First-principles data

At the HSE06 on r²SCAN geometries level, a Zn atom (bonded to 4 O; 3.13 Å from the defect) at interstitial H (charge -1; as H on metal; nearest metals Zn at 1.7 Å, Zn at 1.7 Å, Zn at 2.8 Å, Ga at 2.8 Å and Zn at 3.1 Å) in amorphous ternary oxide containing gallium and zinc in a mole ratio of 1 to 2 (remark: such values missed their lab check; a learned potential made the glass; usually not the lowest form at this charge) shows a ⁶⁷Zn NMR quadrupolar coupling parameter C_Q of 31.0 MHz.
At the rev-vdW-DF2 level, *CCHCHC + *O → *CCHCC + *OH on Mo(110) (remark: not checked against measurements) shows a reaction energy E_rxn, non-interacting separate adsorbates of 1.10 eV.